DFT results

According to PBEsol+SOC, WMo (Fd-3m, cubic) (remark: doubtful) has an average band velocity magnitude at EF of 4.718 10⁵ m/s.